Computed values

Q: What does PET-OMAD-S (machine-learned potential) give for a neutral Al vacancy (10-fold site) in YCu4Al8 in Immm (26-atom cell, from the pure elements)?
A: The formation energy is 0.7 eV.

Task: estimate the DFT (PBEsol) result for a neutral aluminum-site vacancy in ordered AgGa0.5Al0.5Se2 in I-4 (32-atom cell, μi = μi(pure element)).
Answer: formation energy 3.9 eV

Task: estimate the MACE-MPA-0 (machine-learned potential) result for a neutral nitrogen-site vacancy in ZrNbCN in P4/mmm (32-atom cell, μi = μi(pure element)).
Answer: formation energy 2.8 eV

Task: estimate the rSCAN result for a neutral nickel-site vacancy in B20 NiSi in P213 (32-site supercell, μ_Ni at the Ni-rich limit) (remark: doubtful: it includes the strain energy of another functional's geometry).
Answer: formation energy 1.1 eV

Q: What does DFT-LDA give for a neutral oxygen-site vacancy (site 3 of 5) in Cd2VAsO7 in Cm (33-atom cell, μi = μi(pure element))?
A: The formation energy is 4.6 eV.

Q: What does PBE+D3(BJ) give for a neutral Hg vacancy (site 2 of 6) in Hg6SeTe5 in P3m1 (36-atom cell, from the pure elements) (remark: doubtful: it includes the strain energy of another functional's geometry)?
A: The formation energy is 2.0 eV.

Task: estimate the r²SCAN+D3(BJ)-ATM result for neutral antisite molybdenum on the niobium sublattice in NbWMo intermetallic in P3m1 (27-atom cell, μi = μi(pure element)) (remark: doubtful: it includes the strain energy of another functional's geometry).
Answer: formation energy 0.1 eV

Task: estimate the DFT-LDA result for a neutral arsenic-site vacancy in CuAu-ordered GaP0.5As0.5 (32-atom cell, μi = μi(pure element)) (remark: doubtful: it includes the strain energy of another functional's geometry).
Answer: formation energy 3.4 eV

Task: estimate the WC result for neutral antisite silicon on the carbon sublattice (site 2 of 2) in Si6GeC5 in P31m (36-atom cell, μi = μi(pure element)) (remark: doubtful: it includes the strain energy of another functional's geometry).
Answer: formation energy 2.1 eV

Q: What does vdW-DF-C09 give for a neutral sodium-site vacancy (site 1 of 2) in sodium nickel titanium oxide (Na2NiTiO4) in P2/m (32-atom cell, μi = μi(pure element)) (remark: doubtful: it includes the strain energy of another functional's geometry)?
A: The formation energy is 2.4 eV.

Q: What does DFT (PBEsol) give for a neutral indium-site vacancy in chalcopyrite AgInS2 (32-atom cell, μi = μi(pure element))?
A: The formation energy is 4.0 eV.

Task: estimate the DFT (PBEsol) result for neutral antisite tin on the silicon sublattice (next to 3 C) in ordered SnSi1.5Ge0.5C2 in Cm (30-atom cell, μi = μi(pure element)).
Answer: formation energy 0.3 eV